Simulation summary

crystal & case & method & remark & transition level above valence band of bixbyite In2O3 (+1/-1) [eV] \\
\hline
Mg on In's site near the interface of amorphous Al2O3 on bixbyite In2O3(001) & 3.8 Å into the bixbyite In2O3 from interface 1 & HISS & one site in one model; the same calculation in HSE06 missed its lab check & 1.48 \\